Calculated properties

DFT (PBE) gives a film, in (11-20) orientation, of ordered Sc$_{0.5}$In$_{0.5}$N (thickness of about 7 Å, with substitution of the outermost Sc by Y) an avg. NN distance r$_{NN}$ of 2.116 angstrom, a thickness d from the bottommost to the topmost atom of 5.686 angstrom and a minimum distance d$_{min}$ from a substitution site to any atom in the rest of the slab of 2.177 angstrom. r2SCAN meta-GGA gives the (11-20) facet of wurtzite indium monophosphide (thickness t = 4.2 Å) an avg. NN distance r$_{NN}$ of 2.484 angstrom, a vertical distance between the film's topmost and bottommost nuclei of 2.489 angstrom and a shortest interatomic distance of 2.484 angstrom. DFT (PBEsol) gives the (100) facet of lithium manganese(II) phosphate (LiMnPO$_4$) in I-4 (thickness t = 9.7 Å) an avg. NN distance r$_{NN}$ of 1.658 angstrom, a vertical distance between the film's topmost and bottommost nuclei of 9.053 angstrom and a shortest interatomic distance of 1.517 angstrom. DFT (PBE) predicts that the (0001) facet of TlMo$_3$Te$_3$ in P6$_3$/m (thickness t = 4.6 Å) has an avg. NN distance r$_{NN}$ of 2.780 angstrom, a vertical distance between the film's topmost and bottommost nuclei of 2.486 angstrom and a shortest interatomic distance of 2.590 angstrom. DFT (PBE) predicts that the (11-20) surface of Pb4SnS2Se3 in R-3m (6.5 Å film) has an avg. NN distance r$_{NN}$ of 2.769 angstrom, a vertical distance between the film's topmost and bottommost nuclei of 4.309 angstrom and a shortest interatomic distance of 2.576 angstrom. DFT (PBE) gives the (100) facet of VTaO$_5$ in Pmn2$_1$ (thickness t = 3.8 Å) an avg. NN distance r$_{NN}$ of 1.758 angstrom, a vertical distance between the film's topmost and bottommost nuclei of 2.629 angstrom and a shortest interatomic distance of 1.622 angstrom. PBE+D3(BJ) gives a 2D slab of ordered In$_{0.5}$Ga$_{0.5}$Se in C2/m (3-layer slab) an avg. NN distance r$_{NN}$ of 2.580 angstrom, a thickness d from the bottommost to the topmost atom of 12.74 angstrom and an average spacing between neighboring layers of 4.686 angstrom. r2SCAN meta-GGA gives the (010) facet of MnP-type platinum monosilicide (thickness t = 7.2 Å) an avg. NN distance r$_{NN}$ of 2.370 angstrom, a vertical distance between the film's topmost and bottommost nuclei of 5.361 angstrom and a shortest interatomic distance of 2.343 angstrom. r2SCAN meta-GGA predicts that the (100) facet of Al$_3$Hf$_2$ in Fdd2 (thickness t = 4.7 Å) has an avg. NN distance r$_{NN}$ of 2.805 angstrom, a vertical distance between the film's topmost and bottommost nuclei of 3.279 angstrom and a shortest interatomic distance of 2.779 angstrom. PBE+D3(BJ) gives a 2D slab of alpha-tin(II) oxide in P4/nmm (1 layer thick) an avg. NN distance r$_{NN}$ of 2.251 angstrom, a thickness d from the bottommost to the topmost atom of 2.366 angstrom and an a-axis lattice constant of 3.829 angstrom. DFT (PBE) predicts that the (100) facet of BaClBr in P4/nmm (thickness t = 7.4 Å) has an avg. NN distance r$_{NN}$ of 3.096 angstrom, a vertical distance between the film's topmost and bottommost nuclei of 7.119 angstrom and a shortest interatomic distance of 2.957 angstrom. DFT (PBEsol) predicts that the (110) facet of PdCo in Pmmm (thickness t = 6.4 Å) has an avg. NN distance r$_{NN}$ of 2.477 angstrom, a vertical distance between the film's topmost and bottommost nuclei of 4.443 angstrom and a shortest interatomic distance of 2.349 angstrom. DFT (PBEsol) gives the (101) surface of Ni2TlS2 in I4/mmm (10.7 Å film) an avg. NN distance r$_{NN}$ of 2.322 angstrom, a vertical distance between the film's topmost and bottommost nuclei of 9.822 angstrom and a shortest interatomic distance of 2.084 angstrom. DFT (PBEsol) predicts that a film, in (110) orientation, of SnZrS$_4$ (around 8 Å thick, {100} surface in the parent cubic setting, substitutional Se on the outermost S sites) has an avg. NN distance r$_{NN}$ of 2.456 angstrom, a thickness d from the bottommost to the topmost atom of 6.208 angstrom and a minimum distance d$_{min}$ from a substitution site to any atom in the rest of the slab of 2.513 angstrom. DFT (PBEsol) predicts that the (100) surface of K5Sr2Bi3 in I4/mmm (11.5 Å film) has an avg. NN distance r$_{NN}$ of 3.478 angstrom, a vertical distance between the film's topmost and bottommost nuclei of 9.009 angstrom and a shortest interatomic distance of 3.312 angstrom. DFT (PBEsol) gives the (110) facet of zinc-blende gallium monophosphide in F-43m (thickness t = 5.8 Å) an avg. NN distance r$_{NN}$ of 2.337 angstrom, a vertical distance between the film's topmost and bottommost nuclei of 4.271 angstrom and a shortest interatomic distance of 2.321 angstrom.